PBEsol gives S on Ge's site in diamond-cubic Ge [Fd-3m] (charge +1, 1 unpaired electron) (remark: from a small supercell, whose images affect the defect strongly; the host's gap nearly or wholly closes in this functional; sensitive to a small gap between the defect's levels) a S–Ge stretching force constant for the 3 nearest Ge neighbors of 1.4 eV/Å² and a S–Ge stretching force constant for the 4th nearest Ge atom of 1.8 eV/Å².